With HSE06, we obtain for Cd4SSe2Te (No. 156) ((0001)-plane biaxial strain: +1.5%) a computed smallest valence-to-conduction band gap at the same k-point of 0.967 eV. With PBE, we obtain for CSi3 (No. 156) (uniaxial [0001] strain of +0.5%) a mean atomic volume of 14.9 Å^3/atom. Calculations on Pb3HfZr2O9 (No. 65) with MACE-MPA-0 (machine-learned potential) yield a heat of formation of -2.60 eV atom⁻¹. With PW91, we obtain for cubic perovskite yttrium orthoaluminate a reciprocal of the direction-averaged inverse hole effective mass of 0.744 m_e. With r2SCAN, we obtain for SnSi7 (P-43m) (+1.5% uniaxial strain along [110]) a computed bandgap energy of 0.34 eV. Calculations on ordered Nb0.8Ta0.2N (No. 166) with SCAN yield an average DOS within approximately ±0.2 eV of the Fermi level of 0.433 states/eV per atom. With r2SCAN, we obtain for Sc2GaAlO6 (No. 187) a reciprocal of the direction-averaged inverse hole effective mass of 1.193 m_e. Calculations on a nanosheet of TiSnS2Se2 with r2SCAN yield a heat of formation of -0.85 eV atom⁻¹. Calculations on HfZrNb2O8 (No. 25) ((001)-plane biaxial strain: +1.5%) with PBE yield a ΔE vs. the undeformed cell of 8.004 meV/atom and a ⟨σ∥⟩ (tension positive) of 7.826 GPa. Calculations on Pb6C5Ge (No. 156) with r2SCAN+rVV10 (remark: doubtful: it includes the strain energy of another functional's geometry) yield a heat of formation of 1.30 eV atom⁻¹. With r2SCAN, we obtain for ordered Sn0.125Ge0.125Si0.75 (No. 38) (uniaxial [010] strain of +0.8%) a ΔE vs. the undeformed cell of 0.643 meV/atom and an applied uniaxial stress (σ > 0 for tension) of 1.189 GPa. Calculations on Bi4O4TeSe (Cmmm) with PBEsol yield a heat of formation of -1.01 eV atom⁻¹. With PBE, we obtain for cubic BaTiO3 (Pm-3m) (+2.4% biaxial strain in the (001) plane, other dimensions held) (remark: doubtful) a reciprocal of the direction-averaged inverse hole effective mass of 1.220 m_e. Calculations on Lu3CrPbO8 (Cmcm) with PBE+U yield an a of 5.534 Å, a lattice parameter b of 17.80 Å and a c-axis length of 7.235 Å. With r2SCAN, we obtain for NbTiCN (P3m1) a mean atomic volume of 11.0 Å^3/atom. With MACE-MPA-0 (machine-learned potential), we obtain for Cu2AlGaO4 (No. 164) ((0001)-plane biaxial strain: -2%) a ΔE vs. the undeformed cell of 7.712 meV/atom and a ⟨σ∥⟩ (tension positive) of -6.018 GPa.